Computed values

free pair of neutral copper and germanium atoms, spin-polarized (unrestricted), lowest state found
functional: scalar-relativistic r2SCAN
expectation value of S² (2 Å apart): 0.76

gas-phase dissociative electron attachment e⁻ + Hdmae → (CH3)2NCHCH2OH + H⁻, parent molecule: 2-dimethylaminoethanol
functional: B2GP-PLYP-D3(BJ)//ωB97X-D3(BJ)
remark: not checked against measurements
thermochemical threshold energy at 0 K: 3.29 eV

corundum (alumina), interstitial Au atom, N↑ − N↓ equivalent to 1 μB at q = +2 and 0 μB at q = +1
functional: HSE
remark: the same atoms are lower as another defect; it has rearranged away from the named sites; such barriers missed their lab check, and real ones can be far lower
Marcus capture barrier (electron capture at charge +2): 2.30 eV
Marcus capture barrier (hole capture at charge +1): 0.31 eV

non-crystalline In₂O₃, O atom (bonded to 4 In; 3.00 Å from the defect) at interstitial H (charge -1; as H on metal; nearest metals In at 1.8 Å, In at 1.9 Å, In at 2.8 Å, In at 2.9 Å and In at 3.5 Å)
functional: r²SCAN
remark: not checked against measurements; a learned potential made the glass; usually not the lowest form at this charge; without the cell's charged background, about 0.2 eV higher per unit of positive charge; with the core hole its sign may differ
initial-state O 1s binding-energy shift (relative to its element's mean in the defect-free film): -0.12 eV
initial-state O 1s binding-energy shift (relative to the same atom without the defect): -0.19 eV

gas-phase reaction Sn(NMe2)4 → SnH(NMe2)3 + MeN=CH2
functional: r2SCAN-D4//PBE0-D3(BJ)
remark: not checked against measurements
activation enthalpy at 298 K (one step): 204.6 kJ/mol

reaction of the F⁻ anion with Si(OH)₃–OSi(OH)₃ (model compound for SiO₂) that cleaves the Si–O linkage in water, associative pathway, 2 additional explicit waters, etchant concentration 1 mol/L
functional: PBE0-D3(BJ)/SMD//B3LYP-D4
remark: this method missed its lab check
Gibbs energy barrier at 25 °C (largest rise from the reactants or any minimum reached first): 65.9 kJ/mol
log10 of the Eyring rate per bond in s⁻¹ (25 °C, 1 mol/L of etchant): 1.2

beta-silicon nitride, substitutional C on the Si site, charge +1, spin 1/2, about Cs symmetry, nucleus: Si with 4 N at 1.73 Å, 1.73 Å from the atom with the most spin
functional: HSE
remark: the isotropic part lacks core polarization
isotropic ²⁹Si hyperfine coupling a: 32.0 MHz
axial ²⁹Si hyperfine coupling b (A∥ = a + 2b): 0.52 MHz

AlCl* → Al* + Cl* on CoAl(110) (Al/Co termination)
functional: r2SCAN+rVV10//rev-vdW-DF2
remark: the same calculation in rev-vdW-DF2 missed its lab check; the slab's lower magnetic state isn't used
activation barrier from the adsorbed reactant: 1.08 eV
energy of the transition state relative to the gas-phase reactant: -2.45 eV

TaSi2 [P6222], Mo on Si's site, rich limits set by the pure elements or spontaneous vacancies, ignoring other compounds
functional: optB86b-vdW on r2SCAN geometries
remark: not checked against measurements
solution energy (Ta-rich, Mo from bulk Mo): 1.54 eV
solution energy (Si-rich, Mo from bulk Mo): 2.22 eV

a-In–Ga–Zn–O with cation ratio In:Ga:Zn = 2:1:1, O atom (bonded to 2 In, 1 Ga and 1 Zn; 3.48 Å from the defect) at an O vacancy (charge +2; the missing O was bonded to 1 In, 1 Ga and 2 Zn; nearest metals Zn at 1.9 Å, Ga at 2.0 Å, In at 2.0 Å, Zn at 2.7 Å and Zn at 3.7 Å)
functional: r²SCAN
remark: such values missed their lab check; a learned potential made the glass; includes a lasting rearrangement of the glass
quadrupole coupling C_Q of ¹⁷O: -2.18 MHz
field-gradient asymmetry η: 0.76

gas-phase reaction RuO4 + SiF(OSiH3)3 → RuO3(OSi(OSiH3)3)F, second reactant: a molecular model of a fluoride; surface modeled: silica
functional: transition-state theory with Eckart tunneling on PW6B95-D3(BJ)//ωB97X-D3(BJ)
remark: not checked against measurements; a lower saddle may exist
log10 of the rate constant in cm³ molecule⁻¹ s⁻¹ (100 °C, high-pressure limit): -34.5
log10 of the rate constant in cm³ molecule⁻¹ s⁻¹ (200 °C, high-pressure limit): -30.3
log10 of the rate constant in cm³ molecule⁻¹ s⁻¹ (300 °C, high-pressure limit): -27.5
log10 of the rate constant in cm³ molecule⁻¹ s⁻¹ (400 °C, high-pressure limit): -25.6

aluminum antimonide, substitutional N on the Sb site, neutral, defect concentration 1 × 10²⁰ cm⁻³
functional: PBEsol (partly with r2SCAN force constants) + T-matrix and Boltzmann transport
remark: the same calculation in r2SCAN missed its lab check
mean phonon-defect scattering rate from the mass change alone (0.5 THz): 0.061 ns⁻¹
mean phonon-defect scattering rate from the mass change alone (1 THz): 0.99 ns⁻¹
mean phonon-defect scattering rate from the mass change alone (1.5 THz): 7.9 ns⁻¹
mean phonon-defect scattering rate from the mass change alone (2 THz): 32 ns⁻¹
mean phonon-defect scattering rate from the mass change alone (3 THz): 130 ns⁻¹

dried a-SiO₂ with strained, exposed Si atoms and 1.4 free OH groups per nm², C atom (in C5H5; bonded to H and 2 C, and to Si of the surface) of reacted MgCp2 (split into C5H5Mg (on O) and C5H5 (on Si)), adsorption density 0.69 nm⁻²
functional: PBEsol ΔSCF on r2SCAN+rVV10 geometries
remark: not checked against measurements; one small patch, and a learned potential made the glass; the surface is metastable, as it has a lower form; other products may be lower
core-level C 1s binding-energy shift (relative to C bonded to H, 2 C and Mg in gaseous MgCp2): 0.33 eV

(2×1) reconstruction of clean Si(001), band of the Si-H stretch of SiH bonded to three Si (one mode per cell) at the reacting site after the step NH3(g) → NH2* + H* (at the two atoms of one dimer (bare Si and bare Si)), cell area 2.4 nm²
functional: rev-vdW-DF2
remark: the product may have lower forms
harmonic wavenumber: 2078 cm-1

W(110) (clean surface), C atom (in CO; bonded to O, and to 2 W of the surface) of reacted CoCp(CO)2 (split into C6H5CoO (on W) and CO (on W)), adsorption density 0.88 nm⁻²
functional: r2SCAN+rVV10
remark: other products may be lower
bond length C-O: 1.17 Å
shortest bond length C-W (to the surface): 2.01 Å
longest bond length C-W (to the surface): 2.60 Å
height above the adsorbate-free surface's top heavy atom: 1.8 Å

niobium [No. 229], exchange of a solute Ag atom with a neighboring Nb vacancy, 2.86 Å hop along (0.5, 0.5, 0.5) in fractional coordinates
functional: PBEsol + a wind-force scattering model
remark: the same calculation in r2SCAN missed its lab check; its sign is often wrong in transition metals
electron-wind coefficient K, the wind's effective charge times the resistivity (negative if pushed along the electron flow) (current along the jump): 30 μΩ cm

a-In–Ga–Zn–O with cation ratio In:Ga:Zn = 4:2:3, O atom (bonded to 2 In and 2 Zn; 3.97 Å from the defect) at interstitial H (charge +1; as a hydroxyl; nearest metals Ga at 2.4 Å, In at 2.7 Å, Ga at 2.8 Å, In at 2.8 Å and In at 2.8 Å)
functional: HSE06 on r2SCAN geometries
remark: such values missed their lab check; a learned potential made the glass
quadrupole coupling C_Q of ¹⁷O: 2.52 MHz

H2Se adsorbed on bare CoSi2(111), ending in a Si-Co-Si trilayer, coverage 0.91 per nm², intact
functional: r2SCAN+rVV10
remark: at best metastable, as a reacted form is lower in r2SCAN+rVV10
shortest bond from adsorbate Se to surface Co: 2.38 Å
largest change in Se-H bond length on adsorption: 0.028 Å

near-interface As dangling bond back-bonded to one Al, one Ga and one In in Al₂O₃/As-terminated In₀.₅Ga₀.₅As(001), 1.1 Å into the In0.5Ga0.5As from interface 1, the upper As-terminated (001) face of In0.5Ga0.5As against Al2O3, total charge 0, reaction: As-H → bare As + H on a nearby anion
functional: r2SCAN + transition-state theory with a kT/h prefactor
remark: one path at one site in one model; not checked against measurements
log10 of the zero-point-corrected forward rate per second (at 125 °C): 3.2
log10 of the zero-point-corrected forward rate per second (at 400 °C): 7.4

the midpoint of the slip by 1/2[1-11] on (110) in a random bcc W0.5Mo0.5 alloy, without segregation
functional: PBEsol on r2SCAN geometries
remark: not checked against measurements
generalized stacking fault energy: 1668 mJ/m²

substitutional Cl at the O site in amorphous Ga₂O₃, mean over 4 sites with 1 Ga around the defect's anion, Fermi level at the conduction band minimum, against ½Cl2 and ½O2
functional: HSE
remark: a learned potential made the glass; not checked against measurements
formation energy (charge -1): 3.21 eV

amorphous InGaZnO4 of low density (4.75 g/cm³), O atom (of a hydroxyl; neighbours Ga at 1.97 Å (which has 4 O), In at 2.24 Å (5 O), Zn at 2.31 Å (5 O); H at 0.966 Å; 0.97 Å from the defect) at interstitial H (charge +1; as a hydroxyl; nearest metals Ga at 2.4 Å, In at 2.6 Å, Zn at 2.8 Å, Ga at 3.2 Å and Zn at 3.3 Å), 1 eV broadening, energy scale calibrated to ZnO's measured peak
functional: LAK with a full core hole on r2SCAN geometries
remark: not checked against measurements; a learned potential made the glass
peak cross-section of the O K-edge absorption (1st of 4 peaks): 1.18 Mb
peak cross-section of the O K-edge absorption (2nd of 4 peaks): 0.90 Mb
peak cross-section of the O K-edge absorption (3rd of 4 peaks): 0.95 Mb
peak cross-section of the O K-edge absorption (4th of 4 peaks): 0.39 Mb

amorphous In-Ga-Zn oxide (In:Ga:Zn = 2:1:2), O atom (bonded to 2 In and 1 Zn at 1.88 to 2.15 Å), defect-free, quenched sample 1
functional: r²SCAN
remark: such values missed their lab check; a learned potential made the glass
quadrupole coupling C_Q of ¹⁷O: 5.72 MHz
field-gradient asymmetry η: 0.48

hexagonal boron nitride, substitutional Ni on the B site
functional: r2SCAN+rVV10
distance from the Ni atom to its nearest neighbour, N (charge -1): 1.84 Å
displacement of the Ni atom from the lattice site (charge -1): 1.18 Å
distance from the Ni atom to its nearest neighbour, N (charge -2): 1.90 Å
displacement of the Ni atom from the lattice site (charge -2): 1.44 Å